Simulation summary

LDA gives tetragonal NiCu$_3$ (P4/mmm, tetragonal) a density of states within about 0.2 eV of the Fermi energy of 0.580 states/eV per atom and a Fermi velocity averaged over the Fermi surface of 4.867 10⁵ m/s.